First-principles data

Q: What does DFT (r2SCAN) give for tetragonal Np2BaRb2O7 (I4/mmm)?
A: The hole mass (in the ab plane) is 1.7 m_e.

Q: What does r²SCAN+rVV10 give for FeAt2 (Ibam)?
A: The hole mass (along c) is 3.9 m_e.